Computed values

SrFePd₃C [#62] was studied in GGA-PBE, where its lattice constant a equals 6.146 Å, its lattice constant b equals 5.693 Å and its lattice constant c equals 11.28 Å.
As measured, TaN (P-62m) has a = 5.191, c = 2.906 Å (ε, hexagonal) and a density of 13800 kg/m³ (ε, hexagonal). epsilon-TaN [#189] was studied in GGA-PBEsol, where its lattice constant a equals 5.183 Å, its lattice constant c equals 2.899 Å, its density equals 14.40 g/cm³, its mean distance to the nearest neighbour equals 2.078 Å and its shortest distance from Ta to another atom equals 2.039 Å.
YAuO₂ [#194] (biaxially strained by +3% in the (0001) plane) was studied in GGA-PBE, where its lattice constant a equals 3.689 Å, its lattice constant c equals 11.88 Å, its density equals 7.539 g/cm³, its mean distance to the nearest neighbour equals 2.104 Å, its shortest distance from O to its first shell of neighbours equals 2.030 Å and its longest distance from O to its first shell of neighbours equals 2.328 Å.
Within GGA-PBEsol, NaKNiF4 [I4mm] (+2.4% biaxial strain in the (001) plane) is found to have a lattice constant a of 4.051 Å, a lattice constant c of 12.19 Å, a density of 3.266 g/cm³, a mean distance to the nearest neighbour of 2.103 Å, a shortest distance from Na to its first shell of neighbours of 2.372 Å and a longest distance from Na to its first shell of neighbours of 2.872 Å.